Relaxed structures from a DFT study of Zr at the coincidence interface of Al(111) with Ti-terminated TiN(111)

They can include metastable forms and reference structures, such as a clean host or a free molecule. Learned potentials proposed many of the starting structures, and made any amorphous part.

A slab (Al77N36Ti48Zr, net moment 7.3 μB), relaxed in r2SCAN with the first 37 atoms held:
162
Lattice="9.8873 2.4465 0 -7.0623 7.3394 0 0 0 34.39" pbc="T T F"
N 0.51 1.651 12.613
N 8.289 2.085 12.632
N -2.309 2.472 12.582
N 5.453 2.889 12.619
N 2.589 3.69 12.619
N -0.232 4.516 12.582
N -3.04 5.293 12.582
N 4.727 5.708 12.613
N -5.85 6.095 12.632
N 1.868 6.548 12.632
N -0.93 7.368 12.613
N -3.735 8.148 12.619
Ti 4.965 1.277 13.782
Ti 2.176 2.038 13.782
Ti -0.648 2.907 13.762
Ti 7.121 3.331 13.797
Ti -3.494 3.637 13.762
Ti 4.229 4.073 13.782
Ti 1.372 4.914 13.797
Ti -1.438 5.737 13.762
Ti -4.186 6.482 13.797
Ti 3.514 6.868 13.76
Ti -6.95 7.361 13.76
Ti 0.68 7.838 13.76
Al 3.79 2.463 16.039
Al 6.525 2.105 16.068
Al -1.913 2.465 16.087
Al 0.879 2.618 16.066
Al -0.423 4.862 16.087
Al 5.38 4.905 16.066
Al -3.244 4.954 16.087
Al 2.732 5.011 16.068
Al -1.952 7.204 16.066
Al -4.95 7.612 16.068
Al 9.144 2.447 16.217
Al 1.126 7.108 16.217
Al 3.923 7.62 16.217
Zr 3.317 0.832 4.338
Ti 0.064 0.028 6.481
Ti 4.937 1.235 6.527
Ti 2.164 2.034 6.527
Ti -0.673 2.877 6.49
Ti 7.084 3.269 6.489
Ti -3.519 3.692 6.489
Ti 4.248 4.055 6.479
Ti 1.43 4.9 6.49
Ti -1.417 5.757 6.479
Ti -4.205 6.571 6.528
Ti 3.565 6.948 6.49
Ti 0.724 7.776 6.491
N -1.148 1.24 7.622
N 6.635 1.655 7.648
N 0.951 3.293 7.647
N -1.862 4.098 7.621
N 5.906 4.498 7.624
N -4.692 4.889 7.645
N 3.081 5.313 7.625
N 0.254 6.137 7.623
N 2.381 8.174 7.624
N 1.674 0.423 7.687
N 3.789 2.463 7.688
N -2.567 6.95 7.686
Ti -2.329 2.462 8.842
Ti 1.904 6.543 8.845
Ti 3.319 0.832 8.914
Ti 0.488 1.658 8.863
Ti 8.279 2.06 8.856
Ti 5.452 2.874 8.865
Ti 2.602 3.697 8.866
Ti -0.222 4.516 8.852
Ti -3.045 5.303 8.861
Ti 4.725 5.709 8.855
Ti -5.866 6.116 8.864
Ti -0.906 7.364 8.863
N 0.033 0.015 10.133
N 4.975 1.246 10.144
N 2.141 2.057 10.144
N -0.683 2.876 10.121
N 7.096 3.283 10.127
N -3.513 3.677 10.121
N 4.255 4.089 10.134
N 1.426 4.916 10.127
N -1.394 5.732 10.124
N -4.216 6.529 10.139
N 3.548 6.938 10.131
N 0.735 7.772 10.131
Ti -1.147 1.236 11.4
Ti 6.62 1.66 11.399
Ti 3.791 2.465 11.404
Ti 0.969 3.274 11.396
Ti -1.86 4.092 11.382
Ti 5.905 4.501 11.395
Ti -4.693 4.904 11.401
Ti 3.07 5.317 11.398
Ti 0.26 6.141 11.4
Ti -2.564 6.951 11.4
Ti -5.386 7.752 11.403
Ti 2.376 8.171 11.404
Al -0.464 1.648 18.427
Al 5.185 1.634 18.418
Al 2.377 1.672 18.416
Al -1.859 4.094 18.412
Al 0.998 4.096 18.402
Al 3.814 4.091 18.42
Al 6.601 4.071 18.409
Al -0.437 6.524 18.422
Al -3.287 6.564 18.404
Al 5.214 6.559 18.426
Al 2.431 6.534 18.479
Al -6.112 6.59 18.48
Al 0.932 8.953 18.481
Al 0.962 0.854 20.743
Al -0.448 3.287 20.702
Al 2.38 3.286 20.735
Al 5.194 3.284 20.734
Al 8.01 3.287 20.724
Al -4.675 5.742 20.724
Al -1.866 5.732 20.702
Al 0.963 5.72 20.725
Al 3.802 5.725 20.747
Al 6.615 5.729 20.703
Al -3.278 8.187 20.733
Al -0.467 8.17 20.742
Al 2.377 8.178 20.751
Al -1.872 2.485 23.02
Al 0.947 2.489 23.045
Al 6.595 2.477 23.047
Al 9.422 2.494 23.035
Al -3.282 4.929 23.023
Al -0.458 4.921 23.017
Al 2.376 4.926 23.048
Al 5.198 4.932 23.046
Al -4.7 7.388 23.049
Al -1.874 7.366 23.042
Al 0.954 7.361 23.033
Al 3.791 7.38 23.037
Al 3.777 2.483 23.067
Al -0.526 1.676 25.346
Al -1.871 4.116 25.343
Al 0.974 4.114 25.325
Al 6.591 4.104 25.334
Al -0.429 6.502 25.333
Al -6.154 6.633 25.328
Al -3.296 6.584 25.332
Al 2.435 6.566 25.323
Al 0.915 8.949 25.32
Al 5.175 1.622 25.372
Al 2.335 1.709 25.369
Al 3.829 4.126 25.375
Al 5.224 6.629 25.361
Al 0.757 1.372 27.715
Al -2.078 2.451 27.662
Al 5.452 3.066 27.696
Al 2.423 3.587 27.682
Al -0.306 4.755 27.659
Al -3.117 5.14 27.671
Al 4.439 5.612 27.744
Al -0.802 7.687 27.727
Al -3.542 8.098 27.684
Al 8.429 2.141 27.895
Al 1.796 6.61 27.914
Al 4.099 8.386 27.876

A slab (Al77N36Ti48Zr, net moment 7.3 μB), relaxed in r2SCAN with the first 37 atoms held:
162
Lattice="9.8873 2.4465 0 -7.0623 7.3394 0 0 0 34.39" pbc="T T F"
N 0.51 1.651 12.613
N 8.289 2.085 12.632
N -2.309 2.472 12.582
N 5.453 2.889 12.619
N 2.589 3.69 12.619
N -0.232 4.516 12.582
N -3.04 5.293 12.582
N 4.727 5.708 12.613
N -5.85 6.095 12.632
N 1.868 6.548 12.632
N -0.93 7.368 12.613
N -3.735 8.148 12.619
Ti 4.965 1.277 13.782
Ti 2.176 2.038 13.782
Ti -0.648 2.907 13.762
Ti 7.121 3.331 13.797
Ti -3.494 3.637 13.762
Ti 4.229 4.073 13.782
Ti 1.372 4.914 13.797
Ti -1.438 5.737 13.762
Ti -4.186 6.482 13.797
Ti 3.514 6.868 13.76
Ti -6.95 7.361 13.76
Ti 0.68 7.838 13.76
Al 3.79 2.463 16.039
Al 6.525 2.105 16.068
Al -1.913 2.465 16.087
Al 0.879 2.618 16.066
Al -0.423 4.862 16.087
Al 5.38 4.905 16.066
Al -3.244 4.954 16.087
Al 2.732 5.011 16.068
Al -1.952 7.204 16.066
Al -4.95 7.612 16.068
Al 9.144 2.447 16.217
Al 1.126 7.108 16.217
Al 3.923 7.62 16.217
Ti 0.024 0.018 6.502
Ti 4.966 1.243 6.5
Ti 2.143 2.056 6.5
Ti -0.682 2.872 6.501
Ti 7.084 3.28 6.501
Ti -3.509 3.687 6.501
Ti 4.259 4.094 6.5
Ti 1.436 4.91 6.501
Ti -1.39 5.728 6.501
Ti -4.214 6.543 6.501
Ti 3.553 6.948 6.502
Ti 0.728 7.766 6.502
N 1.673 0.423 7.645
N -1.152 1.24 7.643
N 6.616 1.651 7.645
N 3.79 2.464 7.647
N 0.965 3.279 7.644
N -1.86 4.095 7.641
N 5.908 4.502 7.644
N -4.687 4.908 7.643
N 3.081 5.317 7.645
N 0.258 6.135 7.643
N -2.567 6.949 7.644
N 2.377 8.172 7.644
Ti 3.319 0.832 8.864
Ti 0.497 1.647 8.862
Ti 8.266 2.057 8.864
Ti -2.329 2.462 8.861
Ti 5.438 2.871 8.864
Ti 2.612 3.687 8.865
Ti -0.212 4.505 8.861
Ti -3.04 5.317 8.86
Ti 4.729 5.723 8.863
Ti -5.863 6.13 8.863
Ti 1.904 6.543 8.864
Ti -0.92 7.36 8.862
N 0.029 0.014 10.134
N 4.968 1.245 10.135
N 2.145 2.052 10.135
N -0.679 2.871 10.124
N 7.089 3.282 10.13
N -3.511 3.683 10.124
N 4.256 4.093 10.135
N 1.431 4.912 10.13
N -1.392 5.729 10.124
N -4.214 6.536 10.131
N 3.549 6.945 10.134
N 0.729 7.77 10.134
Ti -1.145 1.236 11.402
Ti 6.62 1.66 11.4
Ti 3.79 2.463 11.401
Ti 0.968 3.274 11.397
Ti -1.861 4.094 11.385
Ti 5.904 4.5 11.397
Ti -4.692 4.904 11.402
Ti 3.07 5.315 11.4
Ti 0.258 6.141 11.402
Ti -2.565 6.952 11.397
Ti -5.384 7.753 11.4
Ti 2.377 8.171 11.407
Al 5.181 1.641 18.421
Al -0.463 1.652 18.422
Al 2.374 1.677 18.422
Al -1.86 4.104 18.409
Al 0.997 4.099 18.405
Al 3.811 4.096 18.422
Al 6.599 4.08 18.407
Al -0.445 6.534 18.42
Al -3.29 6.57 18.407
Al 5.208 6.571 18.427
Al 2.424 6.542 18.483
Al -6.114 6.598 18.477
Al 0.926 8.959 18.484
Al -0.454 3.294 20.709
Al 2.376 3.293 20.732
Al 5.186 3.296 20.733
Al 8.002 3.297 20.728
Al -1.88 5.747 20.711
Al 0.952 5.736 20.727
Al 3.795 5.737 20.742
Al 6.608 5.74 20.707
Al -4.686 5.756 20.724
Al -3.29 8.196 20.747
Al -0.486 8.181 20.749
Al 0.955 0.863 20.751
Al 2.364 8.192 20.756
Al 0.952 2.491 23.049
Al 6.578 2.495 23.049
Al 9.404 2.499 23.039
Al -0.465 4.93 23.034
Al 2.363 4.942 23.028
Al -3.292 4.957 23.046
Al 5.192 4.955 23.045
Al 0.93 7.378 23.028
Al 3.763 7.399 23.027
Al -1.879 2.499 23.05
Al 3.77 2.5 23.066
Al -4.71 7.392 23.069
Al -1.888 7.388 23.063
Al 0.955 4.118 25.335
Al 3.776 4.154 25.34
Al -6.146 6.584 25.339
Al -0.47 6.566 25.346
Al 2.352 6.581 25.298
Al 5.191 6.61 25.331
Al 0.909 9.018 25.331
Al -0.477 1.684 25.35
Al 2.346 1.683 25.381
Al 5.164 1.693 25.375
Al -1.876 4.143 25.351
Al 6.585 4.149 25.352
Al -3.296 6.59 25.378
Al 0.965 5.751 27.631
Al 3.754 5.807 27.625
Al 2.313 8.2 27.632
Al 0.898 0.861 27.71
Al 8.049 3.339 27.662
Al -0.517 3.362 27.665
Al 2.331 3.362 27.693
Al 5.169 3.372 27.713
Al -4.747 5.74 27.703
Al 6.574 5.721 27.664
Al -1.85 5.751 27.72
Al -0.433 8.215 27.7
Zr -3.299 8.218 27.757

A slab (Al76N36Ti48Zr, net moment 7.2 μB), relaxed in r2SCAN with the first 37 atoms held:
161
Lattice="9.8873 2.4465 0 -7.0623 7.3394 0 0 0 34.39" pbc="T T F"
N 0.51 1.651 12.613
N 8.289 2.085 12.632
N -2.309 2.472 12.582
N 5.453 2.889 12.619
N 2.589 3.69 12.619
N -0.232 4.516 12.582
N -3.04 5.293 12.582
N 4.727 5.708 12.613
N -5.85 6.095 12.632
N 1.868 6.548 12.632
N -0.93 7.368 12.613
N -3.735 8.148 12.619
Ti 4.965 1.277 13.782
Ti 2.176 2.038 13.782
Ti -0.648 2.907 13.762
Ti 7.121 3.331 13.797
Ti -3.494 3.637 13.762
Ti 4.229 4.073 13.782
Ti 1.372 4.914 13.797
Ti -1.438 5.737 13.762
Ti -4.186 6.482 13.797
Ti 3.514 6.868 13.76
Ti -6.95 7.361 13.76
Ti 0.68 7.838 13.76
Al 3.79 2.463 16.039
Al 6.525 2.105 16.068
Al -1.913 2.465 16.087
Al 0.879 2.618 16.066
Al -0.423 4.862 16.087
Al 5.38 4.905 16.066
Al -3.244 4.954 16.087
Al 2.732 5.011 16.068
Al -1.952 7.204 16.066
Al -4.95 7.612 16.068
Al 9.144 2.447 16.217
Al 1.126 7.108 16.217
Al 3.923 7.62 16.217
Ti 0.024 0.018 6.502
Ti 4.966 1.243 6.5
Ti 2.143 2.056 6.5
Ti -0.682 2.872 6.501
Ti 7.084 3.28 6.501
Ti -3.509 3.687 6.501
Ti 4.259 4.094 6.5
Ti 1.436 4.91 6.501
Ti -1.39 5.728 6.501
Ti -4.214 6.543 6.502
Ti 3.553 6.948 6.502
Ti 0.728 7.766 6.502
N 1.673 0.423 7.645
N -1.152 1.24 7.643
N 6.616 1.65 7.645
N 3.79 2.464 7.647
N 0.965 3.279 7.644
N -1.86 4.095 7.641
N 5.908 4.502 7.644
N -4.687 4.908 7.643
N 3.081 5.317 7.645
N 0.258 6.135 7.643
N -2.567 6.949 7.644
N 2.377 8.172 7.644
Ti 3.319 0.832 8.865
Ti 0.497 1.647 8.862
Ti 8.265 2.056 8.864
Ti -2.329 2.462 8.86
Ti 5.438 2.871 8.865
Ti 2.612 3.687 8.865
Ti -0.212 4.505 8.86
Ti -3.04 5.317 8.86
Ti 4.729 5.723 8.862
Ti -5.863 6.13 8.864
Ti 1.904 6.543 8.863
Ti -0.92 7.359 8.862
N 0.029 0.014 10.134
N 4.968 1.244 10.135
N 2.145 2.052 10.135
N -0.679 2.871 10.125
N 7.09 3.282 10.13
N -3.511 3.683 10.124
N 4.256 4.093 10.135
N 1.431 4.912 10.131
N -1.391 5.729 10.125
N -4.214 6.536 10.131
N 3.549 6.945 10.134
N 0.729 7.77 10.134
Ti -1.146 1.236 11.402
Ti 6.62 1.66 11.4
Ti 3.79 2.463 11.402
Ti 0.968 3.274 11.398
Ti -1.861 4.093 11.385
Ti 5.903 4.5 11.398
Ti -4.692 4.904 11.402
Ti 3.07 5.315 11.4
Ti 0.258 6.142 11.402
Ti -2.565 6.952 11.397
Ti -5.384 7.753 11.4
Ti 2.377 8.171 11.407
Al 5.181 1.643 18.42
Al -0.466 1.658 18.424
Al 2.37 1.684 18.415
Al -1.861 4.102 18.422
Al 0.994 4.105 18.409
Al 3.807 4.098 18.417
Al 6.602 4.082 18.407
Al -0.442 6.534 18.429
Al -3.295 6.568 18.397
Al 5.21 6.564 18.423
Al 2.425 6.544 18.478
Al -6.12 6.599 18.479
Al 0.925 8.962 18.488
Al 0.955 0.873 20.74
Al -0.452 3.298 20.718
Al 2.369 3.306 20.747
Al 5.187 3.297 20.738
Al 8.005 3.306 20.728
Al -1.88 5.747 20.708
Al 0.962 5.741 20.736
Al 3.795 5.745 20.746
Al 6.612 5.74 20.711
Al -4.689 5.753 20.713
Al -3.28 8.199 20.735
Al -0.472 8.179 20.751
Al 2.364 8.199 20.765
Al -3.303 4.943 23.014
Al 5.189 4.931 23.043
Al -0.478 4.95 23
Al 2.379 4.96 23.048
Al -4.712 7.403 23.045
Al 3.779 7.407 23.041
Al -1.874 2.491 23.057
Al 0.937 2.507 23.067
Al 3.784 2.481 23.062
Al 6.589 2.475 23.055
Al 9.414 2.518 23.052
Al -1.881 7.357 23.063
Al 0.94 7.36 23.069
Al -1.982 4.149 25.31
Al 1.058 4.15 25.28
Al 3.822 4.107 25.347
Al 6.536 4.056 25.348
Al -3.357 6.618 25.345
Al 5.198 6.647 25.327
Al -6.192 6.747 25.348
Al 0.931 8.978 25.318
Al 5.199 1.557 25.399
Al 2.349 1.726 25.36
Al -0.552 1.859 25.448
Al -0.415 6.452 25.409
Al 2.493 6.643 25.366
Zr -0.414 4.346 27.626
Al 5.305 2.878 27.748
Al 2.421 3.49 27.675
Al -3.261 5.104 27.689
Al 4.451 5.536 27.672
Al -3.789 8.039 27.708
Al 0.52 1.334 27.836
Al 7.475 4.699 27.786
Al 3.846 8.249 27.823
Al 1.631 6.432 27.904
Al -1.122 7.329 27.855
Al 1.096 9.269 27.97

A slab (Al77N36Ti48Zr, net moment 3.2 μB), relaxed in r2SCAN with the first 37 atoms held:
162
Lattice="9.8873 2.4465 0 -7.0623 7.3394 0 0 0 34.39" pbc="T T F"
N 0.51 1.651 12.613
N 8.289 2.085 12.632
N -2.309 2.472 12.582
N 5.453 2.889 12.619
N 2.589 3.69 12.619
N -0.232 4.516 12.582
N -3.04 5.293 12.582
N 4.727 5.708 12.613
N -5.85 6.095 12.632
N 1.868 6.548 12.632
N -0.93 7.368 12.613
N -3.735 8.148 12.619
Ti 4.965 1.277 13.782
Ti 2.176 2.038 13.782
Ti -0.648 2.907 13.762
Ti 7.121 3.331 13.797
Ti -3.494 3.637 13.762
Ti 4.229 4.073 13.782
Ti 1.372 4.914 13.797
Ti -1.438 5.737 13.762
Ti -4.186 6.482 13.797
Ti 3.514 6.868 13.76
Ti -6.95 7.361 13.76
Ti 0.68 7.838 13.76
Al 3.79 2.463 16.039
Al 6.525 2.105 16.068
Al -1.913 2.465 16.087
Al 0.879 2.618 16.066
Al -0.423 4.862 16.087
Al 5.38 4.905 16.066
Al -3.244 4.954 16.087
Al 2.732 5.011 16.068
Al -1.952 7.204 16.066
Al -4.95 7.612 16.068
Al 9.144 2.447 16.217
Al 1.126 7.108 16.217
Al 3.923 7.62 16.217
Zr 3.318 0.833 4.341
Ti 0.071 0.03 6.478
Ti 4.939 1.236 6.535
Ti 2.163 2.036 6.535
Ti -0.672 2.877 6.486
Ti 7.084 3.268 6.485
Ti -3.52 3.693 6.486
Ti 4.246 4.048 6.476
Ti 1.43 4.9 6.486
Ti -1.423 5.762 6.477
Ti -4.206 6.569 6.535
Ti 3.566 6.948 6.487
Ti 0.723 7.776 6.487
N -1.147 1.24 7.62
N 6.635 1.655 7.646
N 0.952 3.293 7.645
N -1.862 4.099 7.618
N 5.905 4.498 7.621
N -4.692 4.889 7.643
N 3.081 5.313 7.622
N 0.254 6.137 7.62
N 2.381 8.174 7.621
N 1.675 0.423 7.691
N 3.789 2.461 7.692
N -2.568 6.951 7.69
Ti -2.329 2.462 8.84
Ti -0.221 4.515 8.85
Ti 1.904 6.543 8.844
Ti 3.319 0.832 8.915
Ti 0.487 1.659 8.865
Ti 8.278 2.06 8.853
Ti 5.453 2.874 8.867
Ti 2.601 3.697 8.868
Ti -3.045 5.302 8.863
Ti 4.726 5.71 8.852
Ti -5.866 6.115 8.866
Ti -0.905 7.364 8.865
N 0.032 0.015 10.133
N 4.975 1.246 10.144
N 2.14 2.058 10.145
N -0.683 2.876 10.12
N 7.096 3.283 10.126
N -3.513 3.676 10.12
N 4.255 4.089 10.133
N 1.426 4.916 10.127
N -1.394 5.732 10.123
N -4.216 6.528 10.14
N 3.548 6.938 10.13
N 0.735 7.772 10.13
Ti -1.147 1.236 11.399
Ti 6.62 1.66 11.399
Ti 3.791 2.466 11.405
Ti 0.968 3.274 11.397
Ti -1.86 4.092 11.382
Ti 5.905 4.501 11.394
Ti -4.693 4.904 11.402
Ti 3.07 5.317 11.397
Ti 0.26 6.14 11.399
Ti -2.563 6.95 11.401
Ti -5.386 7.752 11.404
Ti 2.375 8.171 11.404
Al -0.464 1.648 18.426
Al 5.185 1.634 18.418
Al 2.376 1.672 18.416
Al -1.859 4.094 18.412
Al 0.998 4.096 18.402
Al 3.814 4.091 18.419
Al 6.601 4.071 18.409
Al -0.437 6.524 18.422
Al -3.287 6.564 18.404
Al 5.214 6.559 18.425
Al 2.43 6.534 18.479
Al -6.113 6.59 18.48
Al 0.932 8.953 18.481
Al 0.962 0.854 20.743
Al -0.448 3.287 20.702
Al 2.38 3.285 20.734
Al 5.194 3.284 20.734
Al 8.01 3.287 20.724
Al -4.675 5.742 20.723
Al -1.866 5.732 20.702
Al 0.963 5.72 20.725
Al 3.802 5.725 20.747
Al 6.615 5.729 20.703
Al -3.279 8.187 20.733
Al -0.467 8.17 20.741
Al 2.377 8.178 20.75
Al -1.872 2.485 23.02
Al 0.947 2.489 23.045
Al 6.595 2.477 23.046
Al 9.422 2.494 23.035
Al -3.282 4.929 23.023
Al -0.458 4.921 23.016
Al 2.376 4.926 23.047
Al 5.198 4.932 23.045
Al -4.701 7.388 23.049
Al -1.874 7.367 23.042
Al 0.954 7.361 23.032
Al 3.791 7.38 23.036
Al 3.776 2.483 23.067
Al -0.526 1.676 25.346
Al -1.871 4.116 25.342
Al 0.974 4.114 25.325
Al 6.59 4.104 25.334
Al -0.429 6.502 25.332
Al -6.154 6.633 25.328
Al -3.297 6.584 25.332
Al 2.435 6.566 25.321
Al 0.914 8.949 25.319
Al 5.174 1.623 25.372
Al 2.335 1.709 25.369
Al 3.829 4.126 25.375
Al 5.224 6.63 25.36
Al 0.756 1.375 27.715
Al -2.08 2.452 27.661
Al 5.45 3.067 27.696
Al 2.424 3.588 27.681
Al -0.307 4.756 27.658
Al -3.117 5.141 27.671
Al 4.44 5.614 27.743
Al -0.803 7.688 27.726
Al -3.543 8.098 27.684
Al 8.428 2.143 27.893
Al 1.796 6.612 27.912
Al 4.099 8.389 27.877
